Simulation summary

- FeH₆N₂O₄P (#62): r²SCAN+U average QTAIM charge of Fe 1.99 e, average QTAIM charge of P 3.88 e, average QTAIM charge of O -1.52 e, average QTAIM charge of N -1.20 e, average QTAIM charge of H 0.44 e
- V5Ru6Si (P2/m): r²SCAN average QTAIM charge of V 1.11 e, average QTAIM charge of Ru -0.99 e, average QTAIM charge of Si 0.40 e
- Ag₂F₆Zr (#136): r²SCAN average QTAIM charge of Ag 0.83 e, average QTAIM charge of Zr 2.87 e, average QTAIM charge of F -0.76 e
- Cl₆NaO₂W₂ (#44): r²SCAN+U+rVV10 average QTAIM charge of Na 0.90 e, average QTAIM charge of W 2.45 e, average QTAIM charge of O -1.11 e, average QTAIM charge of Cl -0.59 e
- In₂Pd₂Sr (#62): r²SCAN average QTAIM charge of Sr 1.42 e, average QTAIM charge of Pd -0.95 e, average QTAIM charge of In 0.23 e
- ordered Ca₃Sb₁.₅P₀.₅ (#14): r²SCAN+rVV10 average QTAIM charge of Ca 1.41 e, average QTAIM charge of Sb -2.11 e, average QTAIM charge of P -2.16 e
- Sr2PtZn7 (P-4m2): r²SCAN average QTAIM charge of Sr 1.39 e, average QTAIM charge of Pt -1.17 e, average QTAIM charge of Zn -0.23 e
- Cu₂Ga₄NiY (#166): r²SCAN average QTAIM charge of Y 1.66 e, average QTAIM charge of Ni -0.38 e, average QTAIM charge of Cu -0.33 e, average QTAIM charge of Ga -0.15 e
- Ag₄GeO₄ (#2): r²SCAN average QTAIM charge of Ag 0.59 e, average QTAIM charge of Ge 2.39 e, average QTAIM charge of O -1.19 e
- B₆Np (#221): r²SCAN average QTAIM charge of Np 1.75 e, average QTAIM charge of B -0.29 e
- Y3AgZn8 (R3m): r²SCAN average QTAIM charge of Y 1.51 e, average QTAIM charge of Ag -0.44 e, average QTAIM charge of Zn -0.51 e
- AuCHf₂Ti (#123): r²SCAN average QTAIM charge of Hf 1.70 e, average QTAIM charge of Ti 1.43 e, average QTAIM charge of Au -2.44 e, average QTAIM charge of C -2.38 e
- BaLaRh (#166): r²SCAN+rVV10 average QTAIM charge of Ba 0.73 e, average QTAIM charge of La 0.97 e, average QTAIM charge of Rh -1.70 e
- AuRhSr₂ (#11): r²SCAN average QTAIM charge of Sr 1.30 e, average QTAIM charge of Rh -1.36 e, average QTAIM charge of Au -1.24 e
- Fe₃NiRh₄ (#47): r²SCAN average QTAIM charge of Fe 0.70 e, average QTAIM charge of Ni 0.18 e, average QTAIM charge of Rh -0.57 e
- K4PaNb3O12 (Im-3m): r²SCAN average QTAIM charge of K 0.84 e, average QTAIM charge of Pa 2.98 e, average QTAIM charge of Nb 2.88 e, average QTAIM charge of O -1.25 e